Q: What does r2SCAN give for HgAl₂SnO₆ (space group R3̄)?
A: The ΔH_f is -2.2 eV atom⁻¹.